DFT-r2SCAN predicts that CuSbO3F [P-1, #2] (at a temperature of 600 K) has a median phonon MFP for thermal transport of 19 nm, a median group velocity of heat-carrying phonons of 3.0 km s⁻¹ and a median relaxation time of heat-carrying phonons of 5.1 ps. r²SCAN+SOC gives electrons in the conduction band of potassium aluminum tetrafluoride (KAlF4) [P21/m, #11] a Seebeck coefficient at 600 K and a carrier concentration of 1e+18 cm⁻³ of -511 μV K⁻¹, a Seebeck coefficient at 600 K and a carrier concentration of 1e+19 cm⁻³ of -315 μV K⁻¹ and a Seebeck coefficient at 600 K and a carrier concentration of 1e+20 cm⁻³ of -137 μV K⁻¹. HSE06+SOC gives p-type carriers in tin(II) telluride (SnTe) [Pnma, #62] a Seebeck coefficient at room temperature and a carrier concentration of 1e+18 cm⁻³ of 386 μV K⁻¹, a Seebeck coefficient at room temperature and a carrier concentration of 1e+19 cm⁻³ of 198 μV K⁻¹, a Seebeck coefficient at room temperature and a carrier concentration of 1e+20 cm⁻³ of 67 μV K⁻¹ and a Seebeck coefficient at room temperature and a carrier concentration of 1e+21 cm⁻³ of 22 μV K⁻¹. DFT-r2SCAN predicts that AgIrS2 [P21/m, #11] (at a temperature of 300 K) has an upper cut-off frequency enclosing 50% of the integrated spectral thermal conductivity κ(ω) for 100 nm grains of 116 1/cm and an upper cut-off frequency enclosing 90% of the integrated spectral thermal conductivity κ(ω) for 100 nm grains of 171 1/cm. DFT-r2SCAN gives RuAsTe [P21/c, #14] a highest phonon frequency ω_max of 317 1/cm, a zone-center wavenumber νLO of the highest longitudinal mode of 317 1/cm, a phonon band centre of 190 1/cm, a ΘD from the first moment of the phonon DOS of 364 K, a widest gap in the phonon density of states of 0 1/cm and a zero-point energy of 35.3 meV atom⁻¹. DFT-r2SCAN gives Sr2CuInO3S [P4/nmm, #129] (remark: has imaginary modes; without LO-TO splitting) a highest phonon wavenumber at q = 0 (without LO–TO splitting) of 656 1/cm. r²SCAN+SOC predicts that p-type carriers in Ag2CuVTe4 [P-42m, #111] (remark: The undoped crystal's own electrons and holes change the coefficient by 10 μV/K or more up to 10¹⁸ per cm³ at 600 K and up to 10¹⁹ at 900 K, and the second set's often at heavier doping and lower temperature too. Those values hang on the gap, and on giving electrons and holes the same relaxation time. r2SCAN usually makes a gap too narrow) has a maximum PF/τ at room temperature with a Seebeck coefficient of at least 100 μV/K in magnitude of 6.3 ×10¹⁰ W/(m K² s). DFT-r2SCAN gives ZnSiAsP [I212121, #24] a C44 of 70.6 GPa, a C55 of 69.4 GPa and a C66 of 67.7 GPa. HSE06+SOC gives p-type carriers in Sr5SnSe6 [C2/m, #12] a Seebeck coefficient at 600 K and a carrier concentration of 1e+18 cm⁻³ of 733 μV K⁻¹, a Seebeck coefficient at 600 K and a carrier concentration of 1e+19 cm⁻³ of 534 μV K⁻¹, a Seebeck coefficient at 600 K and a carrier concentration of 1e+20 cm⁻³ of 336 μV K⁻¹ and a Seebeck coefficient at 600 K and a carrier concentration of 1e+21 cm⁻³ of 134 μV K⁻¹. r²SCAN+SOC gives p-type carriers in Hg2SnSe4 [I-4, #82] (remark: The undoped crystal's own electrons and holes change the coefficient by 10 μV/K or more up to 10¹⁸ per cm³ at 600 K and up to 10¹⁹ at 900 K, and the second set's often at heavier doping and lower temperature too. Those values, of which some even have their sign reversed, hang on the gap, and on giving electrons and holes the same relaxation time. r2SCAN usually makes a gap too narrow. HSE06 gives these bands a gap of 0.91 eV) a Seebeck coefficient at 900 K and a carrier concentration of 1e+18 cm⁻³ of -109 μV K⁻¹, a Seebeck coefficient at 900 K and a carrier concentration of 1e+19 cm⁻³ of 420 μV K⁻¹, a Seebeck coefficient at 900 K and a carrier concentration of 1e+20 cm⁻³ of 300 μV K⁻¹ and a Seebeck coefficient at 900 K and a carrier concentration of 1e+21 cm⁻³ of 146 μV K⁻¹. DFT-r2SCAN predicts that Ta2Ni21B6 [Fm-3m, #225] has a rate of change of the top mode's frequency with pressure of 3.9 cm-1/GPa, a Grüneisen parameter γi of the highest-wavenumber mode of 1.76, a smallest Gruneisen parameter of phonon modes at 50 cm-1 and above of 1.53 and a bulk modulus of elasticity of 261 GPa. DFT-r2SCAN predicts that hexagonal gallium(II) telluride [P63/mmc, #194] has a hole Fröhlich mass of 0.36 mₑ and an electron effective mass in the Fröhlich model of 0.27 mₑ.